First-principles data

* CaCuBN (space group P4/nmm): MS1 N(E) within ~0.4 eV of EF 0.250 states/eV per atom